Calculated properties

| Compound | Symmetry | Theory | Formation energy [eV/atom] | expt. |
|---|---|---|---|---|
| wulfenite (lead molybdate) | I41/a, no. 88 | HSE06 | -1.82 | formation enthalpy -1051.9 kJ/mol (wulfenite, 298.15 K) |